Simulation summary

Formula & Space group & Theory & Formation energy [eV atom⁻¹] \\
\hline
HfZrGe & P4/nmm & HSE06 hybrid DFT & -0.65 \\